the transition state of the gas-phase ligand exchange SiH(N(CH3)2)3 + Zn(C2H5)2 → Si(CH2CH3)(N(CH3)2)3 + ZnH(C2H5), singlet path
functional: ωB97X-D3(BJ)
incipient Zn–H bond distance: 1.95 Å
forming-bond Zn-H Mayer BO: 0.26